Simulation summary

[DFT (PBEsol)] Pt-Rh-Ti compound PtRh₄Ti₅ (No. 123): lowest optical phonon at the zone centre (negative if imaginary) = 51.32 cm⁻¹
[hybrid DFT (HSE06)] Ga2SbS4 (I4/m), +2.4% biaxial strain in the (001) plane: lowest optical phonon at the zone centre (negative if imaginary) = -56.43 cm⁻¹
[MACE-MPA-0 (machine-learned potential)] Mg₅Be₃S₆Se₂ (No. 156): lowest optical phonon at the zone centre (negative if imaginary) = 25.03 cm⁻¹
[AM05] calcium zinc germanide (CaZnGe) (No. 194): lowest optical phonon at the zone centre (negative if imaginary) = 20.38 cm⁻¹
[HSE06+D3] PNO₂F₆ (No. 65), external pressure of 0.5 GPa: lowest optical phonon at the zone centre (negative if imaginary) = 39.56 cm⁻¹
[DFT (PBEsol)] Zr2AgIn (P4/mmm): lowest optical phonon at the zone centre (negative if imaginary) = 96.52 cm⁻¹, resistivity from phonons at 300 K (in the basal plane) = 22.26 μΩ cm, resistivity from phonons at 300 K (along c) = 37.57 μΩ cm, electron-phonon coupling constant λ = 0.434, electrons' mean free path at 300 K = 6.104 nm
[DFT (PBEsol)] CsNa4CuO2Se (P4/mmm): lowest optical phonon at the zone centre (negative if imaginary) = 40.89 cm⁻¹
[hybrid DFT (HSE06)] Hf-Li-In compound Hf₂LiIn (No. 123): lowest optical phonon at the zone centre (negative if imaginary) = 89.91 cm⁻¹
[DFT (r2SCAN)] titanium nickel silicide (TiNiSi₄) (No. 166): lowest optical phonon at the zone centre (negative if imaginary) = 155.3 cm⁻¹
[DFT (PBEsol)] V-Ni compound V₅Ni (No. 65), external pressure of 3 GPa: lowest optical phonon at the zone centre (negative if imaginary) = 147.9 cm⁻¹
[DFT (PBEsol)] Cu2GaScS4 (I-42m): lowest optical phonon at the zone centre (negative if imaginary) = 68.63 cm⁻¹
[DFT (PBEsol)] Al₃PAsSb (No. 8), external pressure of 0.5 GPa: lowest optical phonon at the zone centre (negative if imaginary) = 71.90 cm⁻¹, mean lattice thermal conductivity at 300 K = 27.80 W/(m K), mean lattice thermal conductivity at 300 K with a single isotope of each element = 28.17 W/(m K)
[DFT-LDA] GeSbTe3 (P21/m): lowest optical phonon at the zone centre (negative if imaginary) = 42.08 cm⁻¹
[optB88-vdW] Pd-Ag-Zn compound Pd₂AgZn (No. 225), external pressure of 16 GPa: lowest optical phonon at the zone centre (negative if imaginary) = 169.4 cm⁻¹
[DFT-LDA] calcium thioaluminate (No. 97): lowest optical phonon at the zone centre (negative if imaginary) = 83.48 cm⁻¹
[EAM (force field)] PtCuAl (Ama2): lowest optical phonon at the zone centre (negative if imaginary) = 80.27 cm⁻¹
[DFT (r2SCAN)] Ta-Li compound Ta₂Li (No. 11), external pressure of 20 GPa: lowest optical phonon at the zone centre (negative if imaginary) = 66.83 cm⁻¹
[DFT-LDA] CuHg2AlSe4 (I-42m): lowest optical phonon at the zone centre (negative if imaginary) = 28.62 cm⁻¹
[DFT (r2SCAN)] Be2PN3 (Cmc21), at 5 GPa: lowest optical phonon at the zone centre (negative if imaginary) = 332.8 cm⁻¹, mean electronic relative permittivity = 4.336, long-wavelength refractive index (mean over directions) = 2.082
[hybrid DFT (HSE06)] SrPdAuSi2 (I-4m2), +1.2% uniaxial strain along [110]: lowest optical phonon at the zone centre (negative if imaginary) = 56.50 cm⁻¹
[DFT (r2SCAN)] Zn₄SSeTe₂ (No. 8): lowest optical phonon at the zone centre (negative if imaginary) = 50.63 cm⁻¹
[hybrid DFT (HSE06)] magnesium cadmium sulfide (MgCd₃S₄) (No. 215), -2.4% isotropic strain within the (001) plane: lowest optical phonon at the zone centre (negative if imaginary) = 56.17 cm⁻¹
[PET-OMAD-S+D3(BJ) (machine-learned potential)] potassium calcium telluride (K₂CaTe₂) (No. 72): lowest optical phonon at the zone centre (negative if imaginary) = 36.80 cm⁻¹
[DFT (PBEsol)] Ga₃In₂BSb₆ (No. 25) (remark: metallic, and in good metals electrons carry most of the heat; the lattice part leaves out scattering by electrons, so may be too high): lowest optical phonon at the zone centre (negative if imaginary) = 29.11 cm⁻¹, mean lattice thermal conductivity at 300 K = 6.203 W/(m K), mean lattice thermal conductivity at 300 K with a single isotope of each element = 6.279 W/(m K)
[DFT (PBEsol)] SnCdAg₂S₂Se₂ (No. 42): lowest optical phonon at the zone centre (negative if imaginary) = 28.80 cm⁻¹
[DFT (PBEsol)] PdCo8 (I4/mmm), +1% biaxial strain in the (001) plane: lowest optical phonon at the zone centre (negative if imaginary) = 140.8 cm⁻¹
[DFT (PBEsol)] GeSi10C (P3m1), -3% biaxial strain in the (0001) plane, other dimensions held: lowest optical phonon at the zone centre (negative if imaginary) = 60.86 cm⁻¹
[DFT (PBEsol)] tricalcium aluminate (No. 139), external pressure of 6 GPa: lowest optical phonon at the zone centre (negative if imaginary) = 131.1 cm⁻¹, mean electronic relative permittivity = 3.691, long-wavelength refractive index (mean over directions) = 1.921, birefringence (extraordinary less ordinary index) = 0.037 [measured: Ca3Al2O6 (cubic, Pa-3) at ambient pressure: refractive index 1.71 (at 589 nm, light microscopy)]
[DFT (r2SCAN)] Co-Ni-Cu-Sn compound Co₂NiCu₃Sn₆ (No. 148), external pressure of 12 GPa: lowest optical phonon at the zone centre (negative if imaginary) = 82.47 cm⁻¹
[DFT (r2SCAN)] Zn₄MgS₃Se₂ (No. 160), uniaxial strain ∥ [11̄00]: +3.6%: lowest optical phonon at the zone centre (negative if imaginary) = 39.79 cm⁻¹
[hybrid DFT (HSE06)] Mg-Zr-Al compound MgZr₆Al (No. 123): lowest optical phonon at the zone centre (negative if imaginary) = 117.8 cm⁻¹
[PET-OMat-S (machine-learned potential)] Zn₄Mg₂Se₅Te (No. 156): lowest optical phonon at the zone centre (negative if imaginary) = 23.38 cm⁻¹